Computed values

With r²SCAN, we obtain for Ba3Fe4Zn2As4P2 (I4mm) a max. atomic moment of 2.90 μ_B, a net magnetization of 0.00 T, an unsigned degree of spin polarisation at EF of 0.00 % and a ferromagnetic stabilization energy relative to the lowest competing magnetic order of -304 meV per magnetic atom.

Calculations on SrLa2CoO6 (P2/m) with r2SCAN+U yield a calculated electronic band gap of 1.07 eV.

With r²SCAN, we obtain for VBN2(20-21) surface (P63mc) (remark: may be polar) a surface energy of 1.67 J m-2.

Calculations on NiInGe (Pbcm) with r²SCAN yield a V/N of 17.1 A^3/atom.

Calculations on CaMnHf2Se6 (C2/m) with r2SCAN+rVV10 yield a max. atomic moment of 4.40 μ_B, a net magnetization of 0.00 T and a ferromagnetic stabilization energy relative to the lowest competing magnetic order of -3 meV per magnetic atom.

With r2SCAN+U, we obtain for Cu5FeSc6O13 (P-6m2) a calculated electronic band gap of 1.05 eV.

With r²SCAN, we obtain for Zr3TiN4 (R-3m) a shear modulus G of 164 GPa and an E of 408 GPa.

With r2SCAN+rVV10, we obtain for Si3As2S3 (P42/mnm) a calculated minimum vertical gap between the valence and conduction bands of 2.20 eV.

Calculations on WSi (P4/nmm) (no spin) with r²SCAN yield a volumetric mass density of 12.58 g/cc, a cohesive energy of 6.55 eV per atom and a density of states at the Fermi energy of 0.192 per eV per atom.

With BEEF-vdW, we obtain for Ti3FeCo4B2 (P4/mbm) (compare: mixture) an energy of formation ΔEf at the BEEF-vdW level of -0.516 eV per atom, a BEEF-vdW ensemble spread in E_form of 0.062 eV per atom, a spread in the energy relative to the mixture of competing phases of 53 meV per atom and a fraction of the ensemble in which it is lower in energy than the mixture of competing phases of 68 %.

With r2SCAN+U, we obtain for Na3CoO(CO3)2 (P1) a max. atomic moment of 2.60 μ_B, a net magnetization of 0.00 T and a ferromagnetic stabilization energy relative to the lowest competing magnetic order of -1.8 meV per magnetic atom.

With r²SCAN, we obtain for Al3C2 (P-3m1) a volumetric mass density of 3.03 g/cc, a decomposition energy (negative if stable) of 345 meV per atom, a cohesive energy of 5.06 eV per atom and a density of states at the Fermi energy of 0.11 per eV per atom.

Calculations on MnAu6Zn (Cmcm) with r²SCAN yield a calculated electronic band gap of 0.00 eV.

Calculations on AuZn2Bi (P21/m) with r2SCAN+rVV10 yield an enthalpy of formation of -0.12 eV per atom.

Calculations on Cs3K7BaSb4 (R3m) with the RPA on formation and cohesion (on r2SCAN's orbitals) yield a RPA-calculated E_form of -0.62 eV per atom.

With r²SCAN, we obtain for α-ThSi2-type LaSi2 (I41/amd) a shear modulus G of 42 GPa and an E of 108 GPa.